Calculated properties

| compound | symmetry | system | method | spin polarization near the Fermi level [%] | maximum site-projected spin moment [μ_B] |
|---|---|---|---|---|---|
| Cr1 Fe1 Te2(10-10) slab | P-3m1 | 3.5 Å thin film | PBEsol | -53.55 | 3.118 |